monoclinic HfO2 (P21/c), Gd on Hf's site / r²SCAN / non-4f unpaired-electron count for net charge +1: 0.0 / non-4f unpaired-electron count for net charge 0: 1 / non-4f unpaired-electron count for net charge -1: 0.0
dysprosium sesquioxide (Ia-3), Mg_Dy defect, substitutional site 8a, coordination number 6 with O ligands, mean bond length at the site 2.28 Å / r²SCAN / non-4f unpaired-electron count for net charge +1: 0.0 / non-4f unpaired-electron count for net charge 0: 1 / non-4f unpaired-electron count for net charge -1: 0.0